Calculated properties

When the reaction O-H* + Hf(MeCp)2Me2 → O-Hf(MeCp)Me2* + MeCpH (Hf(MeCp)2Me2 = dimethylbis(methylcyclopentadienyl)hafnium) at a full inhibitor layer of butanethiol (bound by BuSH + OH* → C4H9S* + H2O; 3.3 per nm²) on amorphous HfO2 with 6.7 OH per nm² (1.19 nm² cell, gas at 10 Pa) is calculated with transition-state theory on rev-vdW-DF2//r²SCAN+rVV10 (remark: not checked against measurements; a higher saddle may lie on the way; a surface atom is drawn up, over an unknown barrier; an unconfirmed saddle; one patch of a glass that a learned potential made; with estimated vibrations), the log10 of the rate constant from the adsorbed state in s⁻¹ at 250 °C is -16.4.

We ran transition-state theory on optB88-vdW//r²SCAN+rVV10 on the reaction [C2H3O2]* + AlMe2(OiPr) → Me* + [C2H3O2]AlMe(OiPr) (AlMe2(OiPr) = isopropoxodimethylaluminium) at a full inhibitor layer of acetic acid (bound by AcOH + OH* → C2H3O2* + H2O; 3.4 per nm²), less one molecule per cell, on amorphous SiO2 with 4.1 OH per nm² (1.45 nm² cell, gas at 10 Pa) (remark: not checked against measurements; a higher saddle may lie on the way; an unconfirmed saddle; one patch of a glass that a learned potential made; the slab has a lower form; with estimated vibrations) and found that its log10 of the rate constant from the adsorbed state in s⁻¹ at 250 °C is -1.9.

When the reaction [C5H7O2]* + HfCp2Cl2 → Cl* + [C5H7O2]Hf(C5H5)2Cl* (HfCp2Cl2 = dichlorobis(cyclopentadienyl)hafnium) at a full inhibitor layer of acetylacetone (enol) (bound by Hacac → C5H7O2* + ½ H2; 2.7 per nm²) on bare tungsten(110) (at a gas pressure of 10 Pa, in a 1.48 nm² simulation cell) is calculated with transition-state theory on optB88-vdW//r²SCAN+rVV10 (remark: not checked against measurements; an unconfirmed saddle; with estimated vibrations), the log10 of the rate constant from the adsorbed state in s⁻¹ at 250 °C is -7.5.

We ran transition-state theory on HSE06-D3(BJ)//r²SCAN+rVV10 on the reaction O-H* + Ru(chd)(CO)3 → O-Ru(CO)3(chd·H)* (Ru(chd)(CO)3 = tricarbonyl(1,3-cyclohexadiene)ruthenium) on amorphous Al2O3 with 7.2 OH per nm² (1.11 nm² cell, gas at 10 Pa) (remark: r2SCAN+rVV10 missed its lab check on sticking probabilities; a lower path may exist; one patch of a glass that a learned potential made; the slab has a lower form; with estimated vibrations) and found that its log10 of the rate constant from the adsorbed state in s⁻¹ at 250 °C is -5.6.

When the reaction Hf(MeCp)2Me(OMe) → C14H19HfO* + H* (by C-H scission; Hf(MeCp)2Me(OMe) = methoxo(methyl)bis(methylcyclopentadienyl)hafnium) at a full inhibitor layer of butylphosphonic acid (bound by BuPO3H2 → PC4H10O3* + ½ H2; 5.7 per nm²) on bare ruthenium(0001) (at a gas pressure of 10 Pa, in a 1.57 nm² simulation cell) is calculated with transition-state theory on rev-vdW-DF2//r²SCAN+rVV10 (remark: not checked against measurements; a surface atom is drawn up, over an unknown barrier; from a constrained structure, not a true saddle; the reference layer relaxed to a lower form; with estimated vibrations), the log10 of the rate constant from the adsorbed state in s⁻¹ at 250 °C is -64.7.

When the reaction nPrCOOH → C4H7O2* + H* (by C-H scission; nPrCOOH = butanoic acid) on bare Mo(110) (1.12 nm² cell, gas at 10 Pa) is calculated with transition-state theory on rev-vdW-DF2//r²SCAN+rVV10 (remark: this method missed its lab check on sticking probabilities; with estimated vibrations), the log10 of the rate constant from the adsorbed state in s⁻¹ at 250 °C is 9.2.

When the reaction N-H* + Hf(NMe2)4 → N-Hf(NMe2)3* + HNMe2 (Hf(NMe2)4 = tetrakis(dimethylamido)hafnium) at a full inhibitor layer of benzotriazole (bound by benzotriazole + NH2* → C6H4N3* + NH3; 3.4 per nm²) on amorphous Si3N4 film surface with NH2 and NH site densities of 4.3 and 4.3 nm⁻², respectively (at a gas pressure of 10 Pa, in a 1.16 nm² simulation cell) is calculated with transition-state theory on HSE06-D3(BJ)//r²SCAN+rVV10 (remark: not checked against measurements; from a constrained structure, not a true saddle; its edge-sharing tetrahedra may be unusually reactive; one patch of a glass that a learned potential made; the slab has a lower form; with estimated vibrations), the log10 of the rate constant from the adsorbed state in s⁻¹ at 250 °C is -33.0.

We ran transition-state theory on rev-vdW-DF2//r²SCAN+rVV10 on the reaction Hf(NMe2)4 → HfC8H24N4(H2)* (in which the surface's O-H bond parts, with what it took from the surface in brackets; Hf(NMe2)4 = tetrakis(dimethylamido)hafnium) at a full inhibitor layer of acetic acid (bound by AcOH + OH* → C2H3O2* + H2O; 3.4 per nm²), less one molecule per cell, on amorphous WO3 with 4.1 OH per nm² (a model of tungsten's native oxide) (1.46 nm² cell, gas at 10 Pa) (remark: not checked against measurements; one patch of a glass that a learned potential made; with estimated vibrations) and found that its log10 of the rate constant from the adsorbed state in s⁻¹ at 250 °C is 5.4.

We ran transition-state theory on ωB97M-V//r²SCAN+rVV10 on the reaction O-H* + Ru(EtCp)2 → O-Ru(EtCp)* + EtCpH (Ru(EtCp)2 = bis(ethylcyclopentadienyl)ruthenium) at a full inhibitor layer of butylphosphonic acid (bound by BuPO3H2 + OH* → PC4H10O3* + H2O; 4.5 per nm²) on hydroxylated monoclinic ZrO2(-111), with 4.5 bridging OH per nm² (1.33 nm² cell, gas at 10 Pa) (remark: not checked against measurements; from a constrained structure, not a true saddle; the reference layer relaxed to a lower form; with estimated vibrations) and found that its log10 of the rate constant from the adsorbed state in s⁻¹ at 250 °C is -86.3.

We ran transition-state theory on optB88-vdW//r²SCAN+rVV10 on the reaction [C5HF6O2]* + MoO2Cl2 → Cl* + [C5HF6O2]MoO2Cl* at a full inhibitor layer of hexafluoroacetylacetone (enol) (bound by Hhfac → C5HO2F6* + ½ H2; 2.8 per nm²) on bare TiN(100) slab (at a gas pressure of 10 Pa, in a 1.78 nm² simulation cell) (remark: not checked against measurements; its electronic state is in doubt; with estimated vibrations) and found that its log10 of the rate constant from the adsorbed state in s⁻¹ at 400 °C is -8.0.

We ran transition-state theory on optB88-vdW//r²SCAN+rVV10 on the reaction Ru(EtCp)2 → Ru(EtCp)* + EtCp* (Ru(EtCp)2 = bis(ethylcyclopentadienyl)ruthenium) at a full inhibitor layer of aniline (bound by aniline → C6H6N* + ½ H2; 5.4 per nm²) on bare Cu(111) (1.48 nm² cell, gas at 10 Pa) (remark: not checked against measurements; a surface atom is drawn up, over an unknown barrier; from a constrained structure, not a true saddle; with estimated vibrations) and found that its log10 of the rate constant from the adsorbed state in s⁻¹ at 250 °C is -17.4.